[HSE06] C12H10N2O4S in P-1, No. 2: calculated band gap = 3.06 eV